* O vacancy next to 2 substitutional N on 2 neighboring O sites, near the interface of amorphous HfO2 on amorphous In2O3, 2.0 Å deep in a-HfO2, measured from interface 1: HSE06 (remark: one site in one model; one charge is only metastable; a nearby site is lower; a lower state of another sort isn't counted; includes a wider rearrangement of the stack; an unsure charge correction; this method missed its lab check) transition level above valence band of amorphous In2O3 (+5/+4) 2.14 eV